DFT results

[MACE-MPA-0 (machine-learned potential)] NdMnO3 in Pm-3m (remark: not the ground state): longitudinal speed of sound in a polycrystal = 6.660 km/s, transverse speed of sound in a polycrystal = 3.635 km/s, elastic Debye temperature = 527.0 K
[SevenNet-l3i5 (machine-learned potential)] cubic TiSrO3: longitudinal speed of sound in a polycrystal = 7.751 km/s, transverse speed of sound in a polycrystal = 4.481 km/s, elastic Debye temperature = 642.1 K [experimental value: longitudinal speed of sound = 8.03 km/s (perovskite, isotropic aggregate), transverse speed of sound = 4.77 km/s (perovskite, isotropic aggregate), Debye temperature = 689.6 K (perovskite, cubic, 298 K, from elastic constants, Hill average of single-crystal constants, ultrasonic pulse)]
[CHGNet 0.3.0 (machine-learned potential)] ZrOS in P2_13: longitudinal speed of sound in a polycrystal = 5.219 km/s, transverse speed of sound in a polycrystal = 1.732 km/s, elastic Debye temperature = 232.7 K
[MACE-MPA-0 (machine-learned potential)] double perovskite NbLuBa2O6: longitudinal speed of sound in a polycrystal = 5.990 km/s, transverse speed of sound in a polycrystal = 3.402 km/s, elastic Debye temperature = 455.5 K